Computed values

TaN (Fm-3m), randomly placed Cl atoms on N sites, 12.0 per 100 lattice sites, or 24% of the N sites
functional: DFT (PBEsol)
remark: the perfect host distorts too; the lattice partly rebuilt itself on relaxing; a cell changed shape, which a film might not allow; not fully relaxed
typical distance from Cl to the nearest Cl: 2.93 Å
typical distance from Cl to the nearest N: 2.87 Å
typical distance from Cl to the nearest Ta: 2.49 Å
typical distance from N to the nearest N: 2.87 Å
typical distance from N to the nearest Ta: 2.09 Å
typical distance from Ta to the nearest Ta: 2.76 Å